Simulation summary

orthorhombic TaNbCo2B4 (Pmc21, orthorhombic) | DFT (r2SCAN) | formation energy -0.6 eV/atom
tetragonal CrRhSbO6 (P42nm, tetragonal) | r²SCAN+U | maximum local magnetic moment 2.30 Bohr magnetons | μ_0M_s 0.24 T | min(E_non-FM) − EFM 39 meV per magnetic atom